Calculated properties

Crystal & Space group & Theory & E_f [eV atom⁻¹] \\
\hline
AgCd2InS4 & I-42m & HSE06 hybrid DFT & -0.7 \\